Computed values

With r2SCAN ΔSCF, we obtain for an O atom (neighbours Zn at 2.04 Å (which has 4 O), In at 2.11 Å (5 O), In at 2.19 Å (5 O), In at 2.33 Å (6 O)) in amorphous In-Zn oxide (In:Zn = 1:2) (defect-free, quenched sample 2) (remark: not checked against measurements; a learned potential made the glass) an O 1s core-level binding energy shift relative to the O average in the defect-free film of 0.01 eV.
With LAK ΔSCF on r2SCAN geometries, we obtain for the O atom (of those within 4 Å) whose 1s level changes most at interstitial H (charge -1) in amorphous In-Ga-Zn oxide (In:Ga:Zn = 2:3:1) (remark: not checked against measurements; a learned potential made the glass; without the cell's charged background, about 0.2 eV higher per unit of positive charge; some sites include a lasting rearrangement of the glass; most sites probably have a lower form) an O 1s BE shift vs. the defect-free film's O mean (average of 8 sites) of -0.50 eV, a ΔBE(O 1s) relative to the O mean in the defect-free film (min of 8 sites) of -1.26 eV and an O 1s chemical shift with respect to the average O 1s binding energy in the defect-free film, highest of 8 sites of 0.19 eV.
With LAK ΔSCF on r2SCAN geometries, we obtain for an O atom (neighbours Zn at 1.91 Å (which has 4 O), Ga at 2.00 Å (5 O), Zn at 2.06 Å (5 O), In at 2.18 Å (5 O); 2.69 Å from the defect) at interstitial H (charge -1; as H on metal; nearest metals In at 1.9 Å, In at 1.9 Å, Zn at 3.0 Å, Ga at 3.3 Å and In at 3.4 Å) in amorphous In-Ga-Zn oxide (In:Ga:Zn = 2:2:1) (remark: not checked against measurements; a learned potential made the glass; usually not the lowest form at this charge; without the cell's charged background, about 0.2 eV higher per unit of positive charge) an O 1s core-level binding energy shift relative to the O average in the defect-free film of -0.32 eV.
With HSE06 ΔSCF on r2SCAN geometries, we obtain for H at an interstitial site paired with a Zr vacancy defect in m-ZrO$_{2}$ (charge -3, atom: O with 3 Zr at 2.04 to 2.17 Å, 2.4 Å from the defect) (remark: such values missed their lab check) a ΔE$_{B}$(O 1s) relative to the same site in the perfect lattice of -1.29 eV and an O 1s core-level binding energy shift relative to the average over O sites in the perfect crystal of -1.04 eV.
With LAK ΔSCF on r2SCAN geometries, we obtain for an O atom (bonded to 3 Ti at 2.19 to 2.21 Å and 2 Zr at 2.32 to 2.39 Å; 3.0 Å from the defect's centre; 1.4 Å outside the electrode's outer plane that the polarization points away from) at C on O's site (1.4 Å outside the electrode's outer plane that the polarization points away from) in a stack of orthorhombic Hf$_{0.5}$Zr$_{0.5}$O$_{2}$ thin film between (111)-oriented TiN electrodes, with 5.6 additional oxygen atoms per square nanometer (remark: atoms' shifts narrowly missed their lab check; one small model of the interface; the oxide has a head-to-head domain wall) a defect-induced shift in the O 1s binding energy of the same atom of -0.19 eV.
With HSE06 ΔSCF on r2SCAN geometries, we obtain for an O atom (neighbours In at 2.12 Å (which has 5 O), In at 2.17 Å (6 O), In at 2.17 Å (5 O)) in amorphous In-Ga oxide (In:Ga = 3:1) (defect-free, quenched sample 3) (remark: not checked against measurements; a learned potential made the glass) an O 1s core-level binding energy shift relative to the O average in the defect-free film of -0.05 eV.
With r2SCAN ΔSCF, we obtain for an O atom (neighbours Zn at 1.90 Å (which has 4 O), Zn at 1.96 Å (4 O), In at 2.15 Å (5 O), In at 2.51 Å (6 O); 2.7 Å from the defect) at an O vacancy holding one H (charge +1; as H on metal; the missing O was bonded to 3 In and 1 Zn; nearest metals In at 1.9 Å, In at 2.5 Å, Zn at 2.6 Å, In at 2.7 Å and In at 3.3 Å) in amorphous indium gallium zinc oxide with an atomic ratio of In:Ga:Zn = 2:1:1 (remark: not checked against measurements; a learned potential made the glass; includes a lasting rearrangement of the glass; without the cell's charged background, about 0.2 eV higher per unit of positive charge) an O 1s core-level binding energy shift relative to the O average in the defect-free film of 0.10 eV.
With r2SCAN ΔSCF, we obtain for P on Si's site next to interstitial O in 4H-SiC [P63mc] (4H polytype, charge +1, on the Si site with 4 C at 1.88 to 1.89 Å and the C site with 4 Si at 1.88 to 1.90 Å, atom: O with 1 C at 1.40 Å and 2 Si at 1.61 to 2.01 Å, part of the defect) (remark: such values missed their lab check) an O 1s core-level binding energy shift relative to substitutional O on the C site in charge state +2 of -1.57 eV, an initial-state term of ΔE$_{B}$(O 1s) (reference: O on the C site, defect charge +2) of -2.43 eV and a final-state relaxation contribution to the O 1s BE shift (reference: O on the C sublattice at charge +2) of 0.86 eV.
Calculations on an O atom (in C10H14IrO4; bonded to C and Ir; O-C 1.29 Å, O-Ir 2.05 Å) of the adsorbed product of the step O-H* + Ir(acac)3 → O-Ir(acac)2* + Hacac on hydroxylated α-Al$_{2}$O$_{3}$(0001) slab carrying 15.3 bridging OH groups per square nanometer of surface (adsorbate coverage of 0.73 per nm²) with PBEsol ΔSCF on r2SCAN+rVV10 geometries (remark: not checked against measurements; the product may have lower forms) yield a core-level O 1s binding-energy shift (relative to O bonded to C and Ir in gaseous Ir(acac)3) of -1.16 eV.
With r2SCAN ΔSCF, we obtain for an O atom (neighbours Ga at 1.92 Å (which has 4 O), Ga at 1.94 Å (4 O), Zn at 2.00 Å (4 O), In at 2.27 Å (5 O); 2.62 Å from the defect) at an O vacancy holding one H (charge +1; as H on metal; the missing O was bonded to 2 In, 1 Ga and 1 Zn; nearest metals Ga at 1.7 Å, In at 2.1 Å, In at 2.6 Å, Zn at 2.6 Å and Ga at 3.7 Å) in amorphous indium gallium zinc oxide with an atomic ratio of In:Ga:Zn = 1:3:2 (remark: not checked against measurements; a learned potential made the glass; without the cell's charged background, about 0.2 eV higher per unit of positive charge) an O 1s core-level binding energy shift relative to the O average in the defect-free film of 1.00 eV.
With LAK ΔSCF on r2SCAN geometries, we obtain for an O atom (neighbours Ga at 1.82 Å (which has 4 O), Zn at 2.04 Å (4 O), In at 2.15 Å (5 O); 4.0 Å from the defect) at an O vacancy (charge 0; the missing O was bonded to 2 In and 1 Zn; nearest metals Zn at 1.6 Å, In at 1.9 Å, In at 1.9 Å, Ga at 3.3 Å and Zn at 3.6 Å) in amorphous InGaZnO4 (cooled at 3 K/ps) (remark: not checked against measurements; a learned potential made the glass) an O 1s core-level binding energy shift relative to the O average in the defect-free film of -0.23 eV.
Calculations on an O atom (bonded to C and Al; accepting 2 H bonds from N) of intact adsorbed AlMe2(OiPr) on (0001)-oriented β-Si$_{3}$N$_{4}$ with surface concentrations of 6.0 × 10¹⁴ NH$_{2}$/cm² and 6.0 × 10¹⁴ NH/cm² (adsorbate coverage of 0.67 per nm²) with r2SCAN ΔSCF on r2SCAN+rVV10 geometries (remark: not checked against measurements) yield an O 1s core-electron binding energy shift (ΔCEBE) from O bonded to both C and Al in an isolated (CH3)2AlOCH(CH3)2 molecule of -2.16 eV, an initial-state part of the O 1s shift (relative to O bonded to C and Al in gaseous AlMe2(OiPr)) of -1.14 eV and a final-state (screening) part of the O 1s shift (relative to O bonded to C and Al in gaseous AlMe2(OiPr)) of -1.02 eV.
Calculations on a surface O atom (bonded to 4 La; 0.8 Å below the adsorbate-free surface's top heavy atom; one of 3 alike) beside the adsorbed product of the step HfCl4 → HfCl3* + Cl* on clean (0001) surface of hexagonal La$_{2}$O$_{3}$ (adsorbate coverage of 0.83 per nm²) with HSE06 ΔSCF on r2SCAN+rVV10 geometries (remark: its lab check passed, but had no case like this; the substrate's O line converged slowly; the product may have lower forms; a little less sure, as it converged slowly) yield an O 1s binding energy shift relative to the substrate peak of -0.05 eV.
Calculations on a Ge vacancy defect paired with As substituting for Ge in tetragonal GeO$_{2}$ (charge -3, atom: O with 2 Ge at 1.75 to 1.76 Å, 2.0 Å from the defect) with HSE06 ΔSCF on r2SCAN geometries (remark: such values missed their lab check) yield an O 1s XPS chemical shift relative to the defect-free host of -2.69 eV.
Calculations on an oxygen divacancy in alpha-BeO (charge 0, atom: O with 4 Be at 1.64 to 1.66 Å, 2.7 Å from the defect) with PBEsol ΔSCF on r2SCAN geometries (remark: such values missed their lab check) yield an O 1s XPS chemical shift relative to the defect-free host of -0.13 eV.
Calculations on In on Zn's site next to a vacancy of Zn in wurtzite ZnO [P63mc] (charge -1, atom: O with 3 Zn at 1.88 to 1.89 Å, 2.1 Å from the defect) with PBEsol ΔSCF on r2SCAN geometries (remark: such values missed their lab check) yield an O 1s XPS chemical shift relative to the defect-free host of -1.46 eV.
With HSE06 ΔSCF, we obtain for an O atom (bonded to 2 Si at 1.60 to 1.68 Å with an angle of 147°; 2.6 Å from the defect's centre; at the Si0.75Ge0.25/SiO2 interface at the channel's upper face) at interstitial H (charge +1; 0.9 Å into the Si0.75Ge0.25 from the Si0.75Ge0.25/SiO2 interface at the channel's upper face) in a stack of HfO$_{2}$/SiO$_{2}$/Si$_{0.75}$Ge$_{0.25}$(001) (channel strained to Si) (remark: atoms' shifts narrowly missed their lab check; one small model of the interface; the alloy is an ordered stand-in) an O 1s XPS peak shift on the binding-energy scale, measured from the mean position inside the defect-free amorphous SiO$_{2}$ covering the top of the channel of -0.05 eV.
With LAK ΔSCF on r2SCAN geometries, we obtain for an O atom (neighbours Ga at 1.81 Å (which has 3 O), Ga at 1.89 Å (4 O), Ga at 1.97 Å (6 O); 2.83 Å from the defect) at an O vacancy (charge 0; the missing O was bonded to 3 Ga; nearest metals Ga at 1.3 Å, Ga at 1.8 Å, Ga at 1.9 Å, Ga at 3.2 Å and Ga at 3.4 Å) in Ga$_{2}$O$_{3}$ in the amorphous state (remark: not checked against measurements; a learned potential made the glass; includes a lasting rearrangement of the glass) an O 1s core-level binding energy shift relative to the O average in the defect-free film of -0.45 eV.
With PBEsol ΔSCF on r2SCAN geometries, we obtain for Ru substituting for Hf in monoclinic HfO$_{2}$ (charge -2, atom: O with 3 Hf at 2.06 to 2.11 Å, 2.9 Å from the defect) (remark: such values missed their lab check) a ΔE$_{B}$(O 1s) relative to the same site in the perfect lattice of -1.10 eV and an O 1s core-level binding energy shift relative to the average over O sites in the perfect crystal of -0.86 eV.
With r2SCAN ΔSCF, we obtain for P substituting for N paired with O substituting for N in GaN (charge +1, atom: O with 4 Ga at 2.01 to 2.03 Å, part of the defect) (remark: such values missed their lab check) an O 1s core-level binding energy shift relative to substitutional O on the N site in charge state +1 of -0.05 eV, an initial-state term of ΔE$_{B}$(O 1s) (reference: O on the N site, defect charge +1) of -0.03 eV and a final-state relaxation contribution to the O 1s BE shift (reference: O on the N sublattice at charge +1) of -0.02 eV.
Calculations on an O atom (bonded to 3 Al at 1.77 to 1.80 Å; 4.7 Å from the defect's centre; 3.4 Å into the amorphous Al2O3 from the interface) at an O vacancy (charge 0; 5.2 Å into the amorphous Al2O3 from the interface) in a stack of bilayer of a-ZrO$_{2}$ on top of a-Al$_{2}$O$_{3}$ with PBEsol ΔSCF on HSE06 geometries (remark: atoms' shifts narrowly missed their lab check; one small model of the interface) yield a defect-induced shift in the O 1s binding energy of the same atom of -0.10 eV, an initial-state contribution to the O 1s core-level shift relative to the same atom without the defect of -0.13 eV and a final-state (screening) contribution to the O 1s binding energy shift relative to the same atom in the defect-free structure of 0.03 eV.
With PBEsol ΔSCF on HSE06 geometries, we obtain for an O atom (bonded to 2 Si at 1.62 to 1.66 Å with an angle of 142°; 3.3 Å from the defect's centre; 0.9 Å into the amorphous SiO2 from the interface) at a Si dangling bond (backed by three Si, a centre of the Pb family) (charge 0; spin moment 1 μB; 0.8 Å into the Si from the interface) in a stack of SiO$_{2}$/Si(110) (remark: atoms' shifts narrowly missed their lab check; one small model of the interface; the mean of any spin-split line) a defect-induced shift in the O 1s binding energy of the same atom of -0.01 eV.
Calculations on an O atom (neighbours Ga at 1.88 Å (which has 5 O), Ga at 1.94 Å (5 O), Zn at 2.13 Å (6 O), In at 2.49 Å (6 O)) in amorphous indium gallium zinc oxide with an atomic ratio of In:Ga:Zn = 4:1:1 (quenched sample no. 2, free of defects) with HSE06 ΔSCF on r2SCAN geometries (remark: not checked against measurements; a learned potential made the glass) yield an O 1s core-level binding energy shift relative to the O average in the defect-free film of -0.12 eV.
Calculations on an O atom (bonded to 1 Si at 1.65 Å and 2 Hf at 2.11 to 2.27 Å; 2.4 Å from the defect's centre; 0.1 Å into the amorphous SiO2 from the interface) at an O vacancy (charge 0; 0.5 Å into the monoclinic HfO2 from the interface) in a stack of interface model of monoclinic HfO$_{2}$(001) on a-SiO$_{2}$ with r2SCAN ΔSCF on HSE06 geometries (remark: atoms' shifts narrowly missed their lab check; one small model of the interface) yield a defect-induced shift in the O 1s binding energy of the same atom of 0.02 eV.
With HSE06 ΔSCF on r2SCAN geometries, we obtain for an O atom (of a hydroxyl; neighbours Zn at 2.08 Å (which has 5 O), Zn at 2.10 Å (4 O), In at 2.35 Å (3 O); H at 0.969 Å; 0.97 Å from the defect) at interstitial H (charge -1; as a hydroxyl; nearest metals Zn at 2.3 Å, Zn at 2.5 Å, Zn at 2.6 Å, In at 2.9 Å and Zn at 2.9 Å) in amorphous In-Ga-Zn oxide (In:Ga:Zn = 1:1:2) (remark: a learned potential made the glass; it may ionize in a larger cell; metals trap two of the electrons, and in HSE06 such forms are almost never as stable as charge +1; includes a lasting rearrangement of the glass; without the cell's charged background, about 0.2 eV higher per unit of positive charge) an O 1s core-level binding energy shift relative to the O average in the defect-free film of 1.21 eV.
With r2SCAN ΔSCF, we obtain for Y on Sn's site in rutile SnO2 [P42/mnm] (charge -1, atom: O with 2 Sn at 2.00 to 2.02 Å and 1 Y at 2.21 Å, 2.2 Å from the defect) (remark: such values missed their lab check) an O 1s XPS chemical shift relative to the defect-free host of -0.92 eV, an initial-state component of the oxygen 1s XPS chemical shift, referenced to the defect-free host of -1.07 eV and a final-state relaxation contribution to the O 1s BE shift from the perfect-lattice value of 0.15 eV.
Calculations on an O atom (bonded to 4 Hf at 2.14 to 2.81 Å and 1 Ta at 2.16 Å; 2.0 Å into the amorphous HfO2 from the electrode's outer plane) in a stack of non-crystalline HfO$_{2}$ confined between the (001) faces of two TaN electrodes with LAK ΔSCF on r2SCAN geometries (remark: atoms' shifts narrowly missed their lab check; one small model of the interface; the shift's zero is unsure by a few tenths of an eV) yield an O 1s peak shift toward higher binding energy from the average position in a-HfO$_{2}$ at 3 to 5.5 Å from the metal surface of -0.41 eV.
Calculations on an O atom (bonded to 2 Si at 1.61 to 1.62 Å with an angle of 158°; 0.2 Å into the Si0.75Ge0.25 from the interface) in a stack of SiO2 on relaxed Si0.75Ge0.25(001) with r2SCAN ΔSCF on HSE06 geometries (remark: atoms' shifts narrowly missed their lab check; one small model of the interface; the alloy is an ordered stand-in; includes this model's interface dipole) yield a ΔE$_{B}$(O 1s) referenced to the average line position inside the a-SiO$_{2}$ layer of -1.37 eV.
With HSE06 ΔSCF on r2SCAN geometries, we obtain for an O atom (neighbours Ga at 1.88 Å (which has 5 O), Ga at 1.88 Å (4 O), Ga at 1.97 Å (5 O)) in amorphous Ga-Zn oxide (Ga:Zn = 5:1) (defect-free, quenched sample 1) (remark: not checked against measurements; a learned potential made the glass) an O 1s core-level binding energy shift relative to the O average in the defect-free film of 0.30 eV.
With r2SCAN ΔSCF, we obtain for an O atom (neighbours Ga at 1.92 Å (which has 4 O), In at 2.16 Å (5 O), In at 2.17 Å (6 O), In at 2.31 Å (5 O); 1.73 Å from the defect) at an O vacancy holding one H (charge -1; as H on metal; the missing O was bonded to 2 In and 2 Ga; nearest metals In at 2.0 Å, In at 2.3 Å, Ga at 2.3 Å, Ga at 2.3 Å and In at 2.9 Å) in amorphous indium gallium zinc oxide with an atomic ratio of In:Ga:Zn = 3:2:1 (remark: not checked against measurements; a learned potential made the glass; it may ionize in a larger cell; metals trap two of the electrons, and in HSE06 such forms are almost never as stable as charge +1; without the cell's charged background, about 0.2 eV higher per unit of positive charge) an O 1s core-level binding energy shift relative to the O average in the defect-free film of -0.19 eV.
With PBEsol ΔSCF on r2SCAN+rVV10 geometries, we obtain for an O atom (in a molecule with no bond to the surface; bonded to H and C; donating an H bond to O) of intact adsorbed EtCOOH on amorphous SiO$_{2}$ surface with OH at an areal density of 4.1 nm⁻² (adsorbate coverage of 0.69 per nm²) (remark: not checked against measurements; one small patch, and a learned potential made the glass; the surface is metastable, as it has a lower form) a core-level O 1s binding-energy shift (relative to O bonded to H and C in gaseous EtCOOH) of -0.88 eV.
With r2SCAN ΔSCF on HSE06 geometries, we obtain for an O atom (bonded to 2 Al at 1.71 to 1.72 Å with an angle of 137°; 5.1 Å from the defect's centre; 1.5 Å into the amorphous Al2O3 from the interface at the N face (000-1) of Al0.25Ga0.75N) at an O vacancy (charge 0; 1.1 Å into the amorphous Al2O3 from the interface at the N face (000-1) of Al0.25Ga0.75N) in a stack of Al2O3 on Al0.25Ga0.75N(0001) (remark: atoms' shifts narrowly missed their lab check; one small model of the interface; the glass has partly ordered; atoms move off their sites) an O 1s binding energy shift relative to the average inside the defect-free amorphous Al$_{2}$O$_{3}$ of -1.25 eV.